DFT-r2SCAN gives AuAg5Mg3Ca3 [No. 8] a mean distance from Au to its 10 nearest neighbours of 2.994 Å and a mean distance from Ag to its 10 nearest neighbours of 3.029 Å.
DFT-r2SCAN gives ordered Mg0.5Zn0.5SnAs2 [No. 82] a volume of 26 Å³/atom.